{"formula": "rhombohedral barium titanate", "case": "magnesium dopant on a barium site", "xc": "HSE", "closest magnesium–oxygen distance, charge state +2 [angstrom]": 2.02, "off-center displacement of Mg (charge state +2) [angstrom]": 0.82, "closest magnesium–oxygen distance, charge state 0 [angstrom]": 2.04, "off-center displacement of Mg (charge state 0) [angstrom]": 1.05}